First-principles data

| compound | case | method | remark | result |
|---|---|---|---|---|
| SiOCH model surface of methylated a-SiO2 (2.8 Si-CH3/nm², 1.4 OH/nm²) | reaction O-[C4H12NSi]* + Ru(acac)3 → O-Ru(acac)2* + [C4H12NSi]acac (Ru(acac)3 = tris(acetylacetonato)ruthenium) at a full inhibitor layer of bis(dimethylamino)dimethylsilane (bound by SiMe2(NMe2)2 + H* → SiC4H12N* + C2H7N; 0.7 per nm²), 1.45 nm² cell | rev-vdW-DF2//r²SCAN+rVV10 | not checked against measurements; a higher saddle may lie on the way; one patch of a glass that a learned potential made; the slab may have a lower form | transition-state energy referenced to the reactants at infinite separation 2.72 eV |
| a-Al2O3 slab with 7.2 surface OH per nm² | reaction O-H* + MoO2Cl2 → O-MoO2Cl* + HCl at a full inhibitor layer of phenol (bound by phenol + OH* → C6H5O* + H2O; 3.6 per nm²), less one molecule per cell,, 1.11 nm² cell | optB88-vdW//r²SCAN+rVV10 | not checked against measurements; one patch of a glass that a learned potential made; the slab has a lower form | transition-state energy referenced to the reactants at infinite separation -0.20 eV; barrier height measured from the adsorbed state 1.05 eV; ΔE_r for forming the adsorbed products from the non-interacting reactants -0.60 eV; reaction energy to the fully separated products, referenced to the separated reactants -0.17 eV |
| amorphous HfO2 with 6.7 OH per nm² | reaction O-H* + HfCp2Cl2 → O-Hf(C5H5)2Cl* + HCl (HfCp2Cl2 = dichlorobis(cyclopentadienyl)hafnium) at a full inhibitor layer of acetylacetone (enol) (bound by Hacac + OH* → C5H7O2* + H2O; 3.3 per nm²), 1.19 nm² cell | r²SCAN+rVV10 | not checked against measurements; from a constrained structure, not a true saddle; one patch of a glass that a learned potential made | transition-state energy referenced to the reactants at infinite separation 2.87 eV; barrier height measured from the adsorbed state 3.55 eV; E_TS(inhibited) − E_TS(uninhibited), each at its best site 3.42 eV |
| pristine Ru(0001) | reaction C6H15O3Si* + H2 → Si(nPr)(OMe)3 + H* at a full inhibitor layer of trimethoxy(propyl)silane (bound by Si(nPr)(OMe)3 → SiC6H15O3* + ½ H2; 1.9 per nm²), 1.57 nm² cell | optB88-vdW//r²SCAN+rVV10 | r2SCAN+rVV10 missed its lab check on layers' densities and losses; a barrierless path may exist; a higher saddle may lie on the way; the reference surface relaxed to a lower form | transition-state energy referenced to the reactants at infinite separation -0.12 eV; largest E_a from a path minimum 0.62 eV |
| a-Si3N4 surface bearing 4.3 NH2 groups and 4.3 NH groups per nm² | reaction [CH3O3S]* + HfCp(NMe2)3 → NMe2* + [CH3O3S]Hf(C5H5)(NMe2)2 (HfCp(NMe2)3 = (cyclopentadienyl)tris(dimethylamido)hafnium) at a full inhibitor layer of methanesulfonic acid (bound by MeSO3H + NH2* → CH3SO3* + NH3; 3.4 per nm²), 1.16 nm² cell | HSE06-D3(BJ)//r²SCAN+rVV10 | not checked against measurements; from a constrained structure, not a true saddle; its edge-sharing tetrahedra may be unusually reactive; one patch of a glass that a learned potential made; the slab has a lower form | transition-state energy referenced to the reactants at infinite separation 3.34 eV; barrier height measured from the adsorbed state 4.21 eV |
| pristine W(110) | reaction Hf(NMe2)4 → Hf(NMe2)3* + NMe2* (Hf(NMe2)4 = tetrakis(dimethylamido)hafnium) at a full inhibitor layer of benzenethiol (bound by PhSH → C6H5* + S* + ½ H2; 2.0 per nm²), 1.48 nm² cell | r²SCAN+rVV10 | not checked against measurements; the inhibitors move aside, over an unknown barrier | transition-state energy referenced to the reactants at infinite separation 0.26 eV; barrier height measured from the adsorbed state 1.27 eV; E_TS(inhibited) − E_TS(uninhibited), each at its best site 3.85 eV; ΔE_r for forming the adsorbed products from the non-interacting reactants -0.90 eV |